| Crystal | Space group | Method | Result |
|---|---|---|---|
| CoPdNi4 | P4mm | r2SCAN | elastic constant C13 165.6 GPa; elastic constant C33 276.4 GPa; elastic constant C44 127.8 GPa; largest spin moment on one atom 2.066 μB; Poisson's ratio (Hill average) 0.307; longitudinal speed of sound in a polycrystal 5.848 km/s |
| La2AsBi | R-3m | PBEsol | elastic constant C13 47.78 GPa; elastic constant C33 90.23 GPa; elastic constant C44 51.25 GPa; Poisson's ratio (Hill average) 0.270; longitudinal speed of sound in a polycrystal 3.787 km/s; transverse speed of sound in a polycrystal 2.127 km/s |
| HfTiNi₂Si₂ | R3m | PBEsol | elastic constant C13 103.0 GPa; elastic constant C33 299.1 GPa; elastic constant C44 93.36 GPa; Poisson's ratio (Hill average) 0.260; longitudinal speed of sound in a polycrystal 6.307 km/s; transverse speed of sound in a polycrystal 3.594 km/s |
| Co4Ni5 | I4/mmm | PBEsol | elastic constant C13 190.9 GPa; elastic constant C33 324.7 GPa; elastic constant C44 171.3 GPa; largest spin moment on one atom 1.672 μB; Poisson's ratio (Hill average) 0.285; longitudinal speed of sound in a polycrystal 6.481 km/s |
| CaMnAsH | P4/nmm | PBEsol | elastic constant C13 47.87 GPa; elastic constant C33 81.37 GPa; elastic constant C44 61.72 GPa; largest spin moment on one atom 1.784 μB; Poisson's ratio (Hill average) 0.220; longitudinal speed of sound in a polycrystal 5.364 km/s |
| TiP₂S₆ | R3 | rVV10 | elastic constant C13 3.17 GPa; elastic constant C33 33.39 GPa; elastic constant C44 7.06 GPa; Poisson's ratio (Hill average) 0.238 |
| RuNi₈ | I4/mmm | PBEsol | elastic constant C13 189.8 GPa; elastic constant C33 324.2 GPa; elastic constant C44 152.0 GPa; largest spin moment on one atom 0.990 μB; Poisson's ratio (Hill average) 0.299; longitudinal speed of sound in a polycrystal 6.242 km/s |
| RhNi₄ | I4/mmm | PBEsol | elastic constant C13 191.1 GPa; elastic constant C33 305.2 GPa; elastic constant C44 157.1 GPa; largest spin moment on one atom 0.678 μB; Poisson's ratio (Hill average) 0.294; longitudinal speed of sound in a polycrystal 6.189 km/s |